| formula | space group | case | theory | result |
|---|---|---|---|---|
| LaYAg₂Te₄ | P2₁ | - | r2SCAN+D3(BJ) | cell volume per atom 30.9 Å^3/atom |
| La4Ru4Si3Ge | I4mm | at 1.5 GPa | r2SCAN meta-GGA | lowest optical phonon frequency at Γ (imaginary shown as negative) 84.88 cm^-1 |